cleavage of CH₃ from Si(CH₃)₃(OC(CH₃)(CHC(CH₃)(O))) to form Si(CH₃)₂(OC(CH₃)(CHC(CH₃)(O))) on Mo(110) (reactant and both products adsorbed) / r2SCAN+rVV10//rev-vdW-DF2 (remark: the same calculation in rev-vdW-DF2 missed its lab check; it probably has a faster way to split; only an estimate, as no saddle converged) / activation energy from the adsorbed reactant: 0.32 eV / energy of the activated complex relative to the reactant in the gas phase: -3.44 eV
reaction Ru(Me-amd)(CO)2* → Ru(CO)2* + Me-amd* on Ru(0001), Me-amd: N,N'-dimethylacetamidinate / rev-vdW-DF2 (remark: this method missed its lab check; DFT didn't follow the whole path) / activation energy from the adsorbed reactant: 1.16 eV